First-principles data

With r²SCAN+rVV10//rev-vdW-DF2, we obtain for O<sub>2</sub>* dissociation to 2 O* on Ir(111) pre-covered with 9.7 O atoms/nm² (periodic surface cell of 1.03 square nanometres) (remark: the same calculation in rev-vdW-DF2 missed its lab check on clean surfaces' barriers; the layer rearranges into a higher form than its reference, and a lower one may exist; the barrier may be too high, as the path starts above the reactants' lowest state; the search may have missed a lower arrangement of the layer) an activation energy (E<sub>a</sub>) relative to the adsorbed reactant state of 0.38 eV.

Calculations on an O atom (bonded to 4 In; 2.93 Å from the defect) at an O vacancy holding two H (charge 0; as two H on metals; the missing O was bonded to 3 In and 1 Zn; nearest metals In at 1.9 Å, In at 2.5 Å, In at 2.5 Å, Zn at 2.6 Å and In at 3.6 Å) in non-crystalline In–Ga–Zn oxide with [In]:[Ga]:[Zn] = 5:1:3 with LAK on r²SCAN geometries (remark: such values missed their lab check; a learned potential made the glass) yield a ¹⁷O quadrupolar coupling constant C_Q of -1.69 MHz.

Calculations on a Ga atom (bonded to 6 O; to 5 O without the defect; 3.67 Å from the defect) at an O vacancy holding one H (charge -1; as H on metal; the missing O was bonded to 3 Ga; nearest metals Ga at 1.4 Å, Zn at 2.0 Å, Ga at 2.3 Å, Zn at 3.0 Å and Ga at 3.2 Å) in amorphous In-Ga-Zn oxide (In:Ga:Zn = 1:2:1) with r2SCAN (remark: such values missed their lab check; a learned potential made the glass; metals trap two of the electrons, and in HSE06 such forms are almost never as stable as charge +1) yield a ⁷¹Ga NMR quadrupolar coupling parameter C_Q of 16.1 MHz and a quadrupolar asymmetry parameter η<sub>Q</sub> of 0.46.

Calculations on the fcc Rh(111) / Pd3Si-terminated Fe2P-type Pd2Si(0001) junction (listed from the bottom up, matched at 16:3 surface cells, strained by up to 2.1%, each crystal's close-packed rows turned from the last one's by 21°) with r²SCAN + Landauer transport (remark: this method missed its lab check on sharp joins of pure metals; an idealized interface; may not be converged; it has moments that may be an artifact; a lower structure may exist) yield an areal resistance of 2.53 fΩ m², an average reflection probability R for electrons incident from the lower Rh side of 87.9 %, a mean R for electrons entering the interface from the upper Pd<sub>2</sub>Si of 45.1 % and a Landauer conductance per unit cross-sectional area of 0.2626 ×10¹⁵ S/m².

Calculations on an O atom (bonded to 2 In, 1 Ga and 1 Zn; 2.91 Å from the defect) at an O vacancy holding one H (charge -1; as H on metal; the missing O was bonded to 2 In and 2 Zn; nearest metals Zn at 2.0 Å, In at 2.3 Å, In at 2.4 Å, Ga at 2.5 Å and Zn at 2.6 Å) in amorphous In-Ga-Zn oxide (In:Ga:Zn = 3:1:1) with r2SCAN (remark: not checked against measurements; a learned potential made the glass; it may ionize in a larger cell; metals trap two of the electrons, and in HSE06 such forms are almost never as stable as charge +1; without the cell's charged background, about 0.2 eV higher per unit of positive charge; with the core hole its sign may differ) yield an O 1s binding energy shift without final-state effects, relative to the O average in the defect-free film of 0.15 eV and a defect-induced initial-state shift in the O 1s binding energy of the same atom of -0.05 eV.

Calculations on the reaction SiMe3(NMe2) → C5H14NSi* + H* (by C-H scission; SiMe3(NMe2) = (dimethylamino)trimethylsilane) on bare C54-TiSi<sub>2</sub>(001) slab (1.57 nm² periodic slab model) with RPBE//r²SCAN+rVV10 (remark: not checked against measurements; other bonds change too; the slab has a lower form) yield a reaction energy from the separated reactants to the adsorbed products of 1.24 eV.

With scalar-relativistic r²SCAN, we obtain for an isolated Al⁰–La⁰ atom pair (energetically most favorable electronic state identified) an energy of the HOMO with the atoms 1.2 Å apart of -3.33 eV, an energy of the HOMO with the atoms 1.3 Å apart of -3.63 eV, an energy of the HOMO with the atoms 1.4 Å apart of -3.68 eV, an energy of the HOMO with the atoms 1.5 Å apart of -3.70 eV, an energy of the HOMO with the atoms 1.6 Å apart of -3.67 eV and an energy of the HOMO with the atoms 1.8 Å apart of -3.48 eV.

With r²SCAN-D4//ωB97X-D3(BJ), we obtain for the electron-induced loss of a singly charged oxygen cation from gas-phase AlOCl leaving neutral AlCl and 2 free electrons (remark: not checked against measurements) an E<sub>th</sub> (thermochemical, 0 K) of 18.24 eV.

With LAK ΔSCF on r²SCAN geometries, we obtain for an In atom (neighbours O at 2.07, 2.11, 2.25, 2.26, 2.27 and 2.29 Å; nearest metal Zn at 3.09 Å; 3.21 Å from the defect) at interstitial H (charge +1; as a hydroxyl; nearest metals Zn at 2.5 Å, In at 2.6 Å, Ga at 3.0 Å, In at 3.0 Å and In at 3.2 Å) in InGaZnO<sub>4</sub> in the amorphous state (remark: not checked against measurements; a learned potential made the glass; includes a lasting rearrangement of the glass; without the cell's charged background, about 0.2 eV higher per unit of positive charge) a ΔBE(In 3d) relative to the In mean in the defect-free film of 0.02 eV.

Calculations on the reaction Mo((CH3)3CN)2(CH3NCH2)(N(CH3)2)* → Mo((CH3)3CN)2(N(CH3)2)* + CH3NCH2* on Mo(321) with rev-vdW-DF2 (remark: this method puts whole depositions too far uphill) yield a Δ<sub>r</sub>E for separately adsorbed species of -1.39 eV.

With ωB97M-V//ωB97X-D3(BJ), we obtain for gaseous AsCl2(NEtMe) (name: dichloro(ethylmethylamino)arsine) (remark: not checked against measurements) a vertical ionization potential of 9.05 eV, an adiabatic electron affinity of 1.32 eV and a vertical detachment energy of the anion of 3.20 eV.

Calculations on the gas-phase dissociative ionization e⁻ + AlH3(thf) → AlH2(thf)⁺ + H + 2 e⁻ (thf: tetrahydrofuran) with PBE0-D3(BJ)//ωB97X-D3(BJ) (remark: not checked against measurements) yield an E<sub>th</sub> (thermochemical, 0 K) of 8.61 eV.

With r²SCAN+rVV10, we obtain for Gd-doped rocksalt Al<sub>0.75</sub>Sc<sub>0.25</sub>N with 8.33% of the cation sites substituted (zero external stress, random alloy modelled by one Al<sub>32</sub>Sc<sub>12</sub>Gd<sub>4</sub>N<sub>48</sub> SQS) a Bader charge of Al (average) of 2.52 e, a Bader charge of Sc (average) of 1.89 e, a Bader charge of Gd (average) of 1.86 e and a Bader charge of N (average) of -2.31 e.

Calculations on As_2O≡Ga• near Al<sub>2</sub>O<sub>3</sub> on cation-terminated In<sub>0.5</sub>Ga<sub>0.5</sub>As(001) (0.5 Å into the In0.5Ga0.5As from interface 2, the lower cation-terminated (001) face of In0.5Ga0.5As against Al2O3, total charge 0, reaction: Ga• + H2O → Ga-OH + H) with r²SCAN+rVV10 + transition-state theory with a kT/h prefactor (remark: one path at one site in one model; the released atom ends up bonded, not free; the products have a lower arrangement; not checked against measurements) yield a log10 of the ZPE-corrected reverse rate constant in s⁻¹ at 125 °C of 10.5 and a log10 of the ZPE-corrected reverse rate constant in s⁻¹ at 400 °C of 11.7.

Calculations on gaseous In(EtCp)Me2 (name: (ethylcyclopentadienyl)dimethylindium) with ωB97M-V//ωB97X-D3(BJ) yield a cation energy change on optimisation from the neutral molecule's geometry (cation isomerises) of -0.59 eV.

Calculations on an isolated Si⁰–Nb⁰ atom pair (different orbitals for different spins, lowest state found) with scalar-relativistic r²SCAN yield a ⟨S^2⟩ at 0.5 Å separation of 0.76, a ⟨S^2⟩ at 0.6 Å separation of 0.76, a ⟨S^2⟩ at 0.7 Å separation of 0.76, a ⟨S^2⟩ at 0.8 Å separation of 0.76, a ⟨S^2⟩ at 0.9 Å separation of 0.75 and a ⟨S^2⟩ at 1 Å separation of 0.76.